Computed values

TeS [No. 186] / RPA@r2SCAN (remark: doubtful: it includes the strain energy of another functional's geometry) / energy relative to the P1 phase 520.4 meV/atom